DFT results

compound; case; method; remark; relative energy (wurtzite phase = 0) [meV per formula unit]
zinc blende Al0.83Sc0.17N with La on 16.7% of the cation sites; stress-free, one quasi-random Al32Sc8La8N48 cell; LDA; not checked against measurements; 67.5